Simulation summary

formula  space group  theory  result  experiment
SnGe7  P-43m  DFT (r2SCAN)  average linear CTE at 1000 K 7.8 ×10⁻⁶ K⁻¹; average linear CTE at 1300 K 7.9 ×10⁻⁶ K⁻¹  -
Cd3Te2S  P3m1  r2SCAN+rVV10  average linear CTE at 1000 K 4.5 ×10⁻⁶ K⁻¹; average linear CTE at 1300 K 4.6 ×10⁻⁶ K⁻¹  -
cubic GaP  -  DFT (r2SCAN)  average linear CTE at 100 K 1.4 ×10⁻⁶ K⁻¹; average linear CTE at 200 K 4.1 ×10⁻⁶ K⁻¹; average linear CTE at 300 K 5.2 ×10⁻⁶ K⁻¹; average linear CTE at 400 K 5.7 ×10⁻⁶ K⁻¹; average linear CTE at 500 K 6.0 ×10⁻⁶ K⁻¹; average linear CTE at 700 K 6.2 ×10⁻⁶ K⁻¹  linear thermal expansion coefficient = 4.7 10⁻⁶/K (cubic, single crystal, 300 K)
orthorhombic VS  #63  DFT (r2SCAN)  average linear CTE at 100 K 4.2 ×10⁻⁶ K⁻¹; average linear CTE at 200 K 8.6 ×10⁻⁶ K⁻¹; average linear CTE at 300 K 10.1 ×10⁻⁶ K⁻¹; average linear CTE at 400 K 10.7 ×10⁻⁶ K⁻¹; average linear CTE at 500 K 11.0 ×10⁻⁶ K⁻¹; average linear CTE at 700 K 11.3 ×10⁻⁶ K⁻¹  -
hexagonal ordered W0.75Mo0.25S2  #187  r2SCAN+rVV10  average linear CTE at 100 K 4.1 ×10⁻⁶ K⁻¹; average linear CTE at 200 K 6.2 ×10⁻⁶ K⁻¹; average linear CTE at 300 K 7.0 ×10⁻⁶ K⁻¹; average linear CTE at 400 K 7.4 ×10⁻⁶ K⁻¹; average linear CTE at 500 K 7.6 ×10⁻⁶ K⁻¹; average linear CTE at 700 K 7.7 ×10⁻⁶ K⁻¹  -
Ti8CN7  Fm-3m  DFT (r2SCAN)  average linear CTE at 1000 K 9.4 ×10⁻⁶ K⁻¹; average linear CTE at 1300 K 9.6 ×10⁻⁶ K⁻¹  -
β-Sn  -  DFT (r2SCAN)  average linear CTE at 100 K 18.8 ×10⁻⁶ K⁻¹; average linear CTE at 200 K 21.0 ×10⁻⁶ K⁻¹; average linear CTE at 300 K 21.0 ×10⁻⁶ K⁻¹; average linear CTE at 400 K 22.0 ×10⁻⁶ K⁻¹  linear thermal expansion coefficient = 23 10⁻⁶/K (solder)
monoclinic BeSiAsP  #9  DFT (r2SCAN)  average linear CTE at 1000 K 7.0 ×10⁻⁶ K⁻¹; average linear CTE at 1300 K 7.1 ×10⁻⁶ K⁻¹  -
Mn7Pd9  I4/mmm  DFT (r2SCAN)  average linear CTE at 1000 K 13.4 ×10⁻⁶ K⁻¹  -
tetragonal YPd2Si2  #139  DFT (r2SCAN)  average linear CTE at 100 K 6.6 ×10⁻⁶ K⁻¹; average linear CTE at 200 K 9.6 ×10⁻⁶ K⁻¹; average linear CTE at 300 K 10.6 ×10⁻⁶ K⁻¹; average linear CTE at 400 K 11.0 ×10⁻⁶ K⁻¹; average linear CTE at 500 K 11.2 ×10⁻⁶ K⁻¹; average linear CTE at 700 K 11.4 ×10⁻⁶ K⁻¹  -
hexagonal Ir6Sn5B2  #189  DFT (r2SCAN)  average linear CTE at 1000 K 9.5 ×10⁻⁶ K⁻¹; average linear CTE at 1300 K 9.6 ×10⁻⁶ K⁻¹  -
monoclinic Ba3Y2Cu2PtO10  #12  DFT (r2SCAN)  average linear CTE at 100 K 6.2 ×10⁻⁶ K⁻¹; average linear CTE at 200 K 9.3 ×10⁻⁶ K⁻¹; average linear CTE at 300 K 10.6 ×10⁻⁶ K⁻¹; average linear CTE at 400 K 11.3 ×10⁻⁶ K⁻¹; average linear CTE at 500 K 11.6 ×10⁻⁶ K⁻¹; average linear CTE at 700 K 11.9 ×10⁻⁶ K⁻¹  -
trigonal Cr2N  #162  DFT (r2SCAN)  average linear CTE at 100 K 3.1 ×10⁻⁶ K⁻¹; average linear CTE at 200 K 7.0 ×10⁻⁶ K⁻¹; average linear CTE at 300 K 9.1 ×10⁻⁶ K⁻¹; average linear CTE at 400 K 10.2 ×10⁻⁶ K⁻¹; average linear CTE at 500 K 10.8 ×10⁻⁶ K⁻¹; average linear CTE at 700 K 11.4 ×10⁻⁶ K⁻¹  linear thermal expansion coefficient = 9.36 10⁻⁶/K (hexagonal)
hexagonal Zr5Sn3B  #193  DFT (r2SCAN)  average linear CTE at 1000 K 8.5 ×10⁻⁶ K⁻¹; average linear CTE at 1300 K 8.5 ×10⁻⁶ K⁻¹  -
cubic ordered W0.25Mo0.75  #225  DFT (r2SCAN)  average linear CTE at 100 K 2.9 ×10⁻⁶ K⁻¹; average linear CTE at 200 K 4.4 ×10⁻⁶ K⁻¹; average linear CTE at 300 K 4.8 ×10⁻⁶ K⁻¹; average linear CTE at 400 K 5.0 ×10⁻⁶ K⁻¹; average linear CTE at 500 K 5.1 ×10⁻⁶ K⁻¹; average linear CTE at 700 K 5.2 ×10⁻⁶ K⁻¹  -
inverse perovskite Ca3SnO  -  DFT (r2SCAN)  average linear CTE at 100 K 9.1 ×10⁻⁶ K⁻¹; average linear CTE at 200 K 13.4 ×10⁻⁶ K⁻¹; average linear CTE at 300 K 14.8 ×10⁻⁶ K⁻¹; average linear CTE at 400 K 15.3 ×10⁻⁶ K⁻¹; average linear CTE at 500 K 15.5 ×10⁻⁶ K⁻¹; average linear CTE at 700 K 15.8 ×10⁻⁶ K⁻¹  -
cubic TiW3  #225  DFT (r2SCAN)  average linear CTE at 1000 K 5.9 ×10⁻⁶ K⁻¹; average linear CTE at 1300 K 6.0 ×10⁻⁶ K⁻¹  -
TaRuSb  F-43m  DFT (r2SCAN)  average linear CTE at 1000 K 6.1 ×10⁻⁶ K⁻¹; average linear CTE at 1300 K 6.1 ×10⁻⁶ K⁻¹  -
hexagonal YTa7O19  #188  DFT (r2SCAN)  average linear CTE at 100 K 3.2 ×10⁻⁶ K⁻¹; average linear CTE at 200 K 4.8 ×10⁻⁶ K⁻¹; average linear CTE at 300 K 5.8 ×10⁻⁶ K⁻¹; average linear CTE at 400 K 6.4 ×10⁻⁶ K⁻¹; average linear CTE at 500 K 6.8 ×10⁻⁶ K⁻¹; average linear CTE at 700 K 7.1 ×10⁻⁶ K⁻¹  -
cubic ordered Cd0.125Zn0.875Se  #216  DFT (r2SCAN)  average linear CTE at 100 K 4.0 ×10⁻⁶ K⁻¹; average linear CTE at 200 K 7.0 ×10⁻⁶ K⁻¹; average linear CTE at 300 K 7.8 ×10⁻⁶ K⁻¹; average linear CTE at 400 K 8.1 ×10⁻⁶ K⁻¹; average linear CTE at 500 K 8.2 ×10⁻⁶ K⁻¹; average linear CTE at 700 K 8.4 ×10⁻⁶ K⁻¹  -
SrHfO3  Pnma  DFT (r2SCAN)  average linear CTE at 100 K 4.3 ×10⁻⁶ K⁻¹; average linear CTE at 200 K 6.7 ×10⁻⁶ K⁻¹; average linear CTE at 300 K 7.9 ×10⁻⁶ K⁻¹; average linear CTE at 400 K 8.4 ×10⁻⁶ K⁻¹; average linear CTE at 500 K 8.8 ×10⁻⁶ K⁻¹; average linear CTE at 700 K 9.1 ×10⁻⁶ K⁻¹  linear thermal expansion coefficient = 11.3 10⁻⁶/K (orthorhombic perovskite, ceramic, 300 to 1100 K, average linear, high-temperature X-ray diffraction)
ε-Mn4N  -  DFT (r2SCAN)  average linear CTE at 1000 K 9.3 ×10⁻⁶ K⁻¹; average linear CTE at 1300 K 9.4 ×10⁻⁶ K⁻¹  -
anatase TiO2  -  DFT (r2SCAN)  average linear CTE at 100 K 1.9 ×10⁻⁶ K⁻¹; average linear CTE at 200 K 4.6 ×10⁻⁶ K⁻¹; average linear CTE at 300 K 6.1 ×10⁻⁶ K⁻¹; average linear CTE at 400 K 6.9 ×10⁻⁶ K⁻¹; average linear CTE at 500 K 7.4 ×10⁻⁶ K⁻¹; average linear CTE at 700 K 7.8 ×10⁻⁶ K⁻¹  linear thermal expansion coefficient = 10.2 10⁻⁶/K (anatase, polycrystal)
monoclinic Ag3BiCd2O6  #12  DFT (r2SCAN)  average linear CTE at 100 K 2.5 ×10⁻⁶ K⁻¹; average linear CTE at 200 K 5.5 ×10⁻⁶ K⁻¹; average linear CTE at 300 K 6.9 ×10⁻⁶ K⁻¹; average linear CTE at 400 K 7.6 ×10⁻⁶ K⁻¹; average linear CTE at 500 K 8.0 ×10⁻⁶ K⁻¹; average linear CTE at 700 K 8.4 ×10⁻⁶ K⁻¹  -
B3 BeSe  -  DFT (r2SCAN)  average linear CTE at 1000 K 10.2 ×10⁻⁶ K⁻¹; average linear CTE at 1300 K 10.4 ×10⁻⁶ K⁻¹  -
A15 V3Co  -  DFT (r2SCAN)  average linear CTE at 1000 K 7.7 ×10⁻⁶ K⁻¹; average linear CTE at 1300 K 7.8 ×10⁻⁶ K⁻¹  -
Ru3IrO8  Immm  DFT (r2SCAN)  average linear CTE at 1000 K 6.6 ×10⁻⁶ K⁻¹; average linear CTE at 1300 K 6.7 ×10⁻⁶ K⁻¹  -
rhombohedral ZnAlPSe  #160  DFT (r2SCAN)  average linear CTE at 1000 K 6.8 ×10⁻⁶ K⁻¹; average linear CTE at 1300 K 6.9 ×10⁻⁶ K⁻¹  -
tetragonal ordered CuGa0.5Al0.5S2  #82  DFT (r2SCAN)  average linear CTE at 1000 K 10.2 ×10⁻⁶ K⁻¹; average linear CTE at 1300 K 10.2 ×10⁻⁶ K⁻¹  -
trigonal SrAl2Ge2  #164  DFT (r2SCAN)  average linear CTE at 1000 K 12.7 ×10⁻⁶ K⁻¹  -
cubic FeIr3  #221  DFT (r2SCAN)  average linear CTE at 1000 K 8.9 ×10⁻⁶ K⁻¹; average linear CTE at 1300 K 9.0 ×10⁻⁶ K⁻¹  -
hexagonal LaAuSb  #194  r2SCAN+rVV10  average linear CTE at 1000 K 13.0 ×10⁻⁶ K⁻¹  -